First-principles data

| Crystal | Space group | Case | Method | Remark | Specific surface energy [J/m²] | observed |
|---|---|---|---|---|---|---|
| SrF2 | Pnma | (010) surface, 7.5 Å film | PET-MAD-S 1.6+D3(BJ) (machine-learned potential) | - | 0.81 | SrF2 (fluorite, Fm-3m): surface energy 0.356 J/m² (controlled cleavage) |
| LiBC₅(010) | Amm2 | t_film = 15.3 Å | PBE | - | 3.18 | - |
| hexagonal Lu₂O₃(0001) | - | t_film = 5.8 Å | PBEsol | doubtful: it includes the strain energy of another functional's geometry | 0.92 | - |
| VWCN(112̄0) | R3m | t_film = 4.6 Å | r²SCAN | doubtful: it includes the strain energy of another functional's geometry | 2.59 | - |
| ordered Ge₀.₅Si₀.₅O₂(010) | Pc | t_film = 7.1 Å | PET-MAD-S 1.6 (machine-learned potential) | - | 1.64 | - |
| fergusonite LaNbO₄(010) | - | t_film = 17.1 Å | PBEsol | - | 1.00 | - |
| TaVRu₂ intermetallic | P4/mmm | (110) surface, t_film = 8.3 Å | rSCAN | doubtful: it includes the strain energy of another functional's geometry | 2.77 | - |
| rubidium lanthanum oxide (RbLaO₂) | R3̄m | (112̄0) surface, t_film = 7.5 Å | PBE | - | 0.66 | - |
| PdSeS(100) | Pca2₁ | t_film = 11.5 Å | PBEsol | - | 0.65 | - |
| rock-salt NaF | Fm-3m | (001) surface, 6.9 Å film | PBEsol | - | 0.29 | - |
| FeSi-type CoGe(001) | - | t_film = 9.2 Å | PBE | doubtful: it includes the strain energy of another functional's geometry | 1.24 | - |
| Sc2InN3 | P-3m1 | (10-10) surface, 11.3 Å film | r²SCAN | doubtful: it includes the strain energy of another functional's geometry | 3.02 | - |
| TiMoGe₂Si₂(100) | C2 | t_film = 6.3 Å | MACE-MPA-0 (machine-learned potential) | - | 1.57 | - |
| titanium niobium nitride (Ti₄NbN₅) | Immm | (001) surface, t_film = 22.8 Å | PBE | - | 2.54 | - |
| Cu(001) | Fm3̄m | t_film = 19.6 Å | WC | doubtful: it includes the strain energy of another functional's geometry | 1.81 | Cu (Fm-3m): mean surface energy 1.65 J/m² |
| ordered CsBr₀.₅I₀.₅(110) | P4/mmm | t_film = 15.5 Å | PBE | doubtful: it includes the strain energy of another functional's geometry | 0.12 | - |
| CuSn₄ intermetallic | Ccce | (110) surface, t_film = 8.3 Å | PBE+D3 | doubtful: it includes the strain energy of another functional's geometry | 0.67 | - |
| WGeSi(110) | I4mm | t_film = 9.2 Å | PBE | - | 1.93 | - |
| theta-Al₂O₃(100) | - | t_film = 17.3 Å | PET-MAD-S 1.6+D3(BJ) (machine-learned potential) | - | 1.01 | Al2O3 (phase not stated): mean surface energy 0.905 J/m² (face) |
| epsilon-FeSi | P213 | (001) surface, 6.7 Å film | PET-OMat-S (machine-learned potential) | - | 2.20 | - |
| orthorhombic BaCl₂(001) | - | t_film = 4.7 Å | PET-OMat-S (machine-learned potential) | - | 0.12 | - |
| InI | Cmcm | (001) surface, 9.3 Å film | PBE | doubtful: it includes the strain energy of another functional's geometry | 0.10 | - |
| Ge₅Si₂C₃(112̄0) | R3m | t_film = 5.2 Å | PBE | - | 0.63 | - |
| RuAl₂ intermetallic | I4/mmm | (110) surface, t_film = 17.8 Å | PBEsol | doubtful: it includes the strain energy of another functional's geometry | 1.97 | - |